Calculations on RhCu7Al6 (#166) with r²SCAN yield a cell volume per atom of 12.7 Å³ per atom.